Calculated properties

| crystal | space group | system | method | result |
|---|---|---|---|---|
| (VₓIn₁₋ₓ)₂O₃ (x = 0.375) | C2/c | random solid solution | r2SCAN+U | avg. NN spacing (V–O) 2.06 Å; avg. NN spacing (In–O) 2.18 Å |
| hexagonal W₇MoSe₁₆ | P6̄m2 | V_{Mo}, under the most favorable growth conditions for the defect | r2SCAN+rVV10 with HSE06 band edges | formation energy in the -4 charge state with the Fermi level at the valence band maximum 8.29 eV |
| rhombohedral potassium hexafluoroarsenate(V) | R3̄m | Sr_{K} | r2SCAN with HSE06 band edges | no. of unpaired electrons for defect charge +1 0.00; no. of unpaired electrons for defect charge 0 1; no. of unpaired electrons for defect charge -1 0.00 |
| orthorhombic La₂CuSbS₅ | Ima2 | (100) surface plane, outermost layer a half layer of S, subsurface LaCu, from the bulk band edges | hybrid DFT (HSE06) | conduction band minimum below the vacuum level 4.25 eV |
| Ba2PtO3 | Immm | (110) surface, ending in half a plane of O over Ba2PtO2 | DFT (r2SCAN) | surface energy σ 0.72 J/m2 |
| aluminium nitride | - | Ge_{Al}-Mg_{Al} pair | DFT (r2SCAN) | metastable (−1/−2) level relative to the valence band maximum 4.23 eV |
| monoclinic hafnium(IV) oxide | P2₁/c | Mg_{Hf}-S_{O} pair | PBE0 | complex binding energy (energy cost of separating the pair) for (Mg_{Hf}–S_{O})⁺² formed from Mg_{Hf}⁻² + S_{O}⁺⁴ 4.24 eV; complex binding energy (energy cost of separating the pair) for (Mg_{Hf}–S_{O})⁰ formed from Mg_{Hf}⁻² + S_{O}⁺² 2.09 eV; complex binding energy (energy cost of separating the pair) for (Mg_{Hf}–S_{O})⁻² formed from Mg_{Hf}⁻² + S_{O}⁰ 0.95 eV |
| monoclinic Mg₂Cd₂TeSe₃ | C2 | Ni_{Mg}, under the most favorable growth conditions for the defect | r2SCAN+rVV10 with HSE06 band edges | formation energy with the Fermi level at midgap 0.64 eV |
| CuPt-ordered In2AsP | R3m | (11-20) surface, ending in In2AsP over In2AsP | r2SCAN+rVV10 | surface energy σ 0.75 J/m2 |
| monoclinic Ag₂Ni₂AsO₆ | C2/m | (010) surface plane, outermost layer AgNiO₂, subsurface AsO₂ | DFT (r2SCAN) | surface energy σ 0.84 J/m2 |
| orthorhombic diantimony triselenide | Pnma | Mg_{Sb}, 4c (0.03, 0.25, 0.17) | r2SCAN+rVV10 with HSE06 band edges | (+1/−1) level relative to the valence band maximum 0.29 eV; (+1/−1) level's depth below the conduction band minimum 1.12 eV |
| CuGa2AsS2 | I-4m2 | As vacancy | r2SCAN with HSE06 band edges | (+1/−1) level relative to the valence band maximum 0.33 eV; (+1/−1) level's depth below the conduction band minimum 0.83 eV |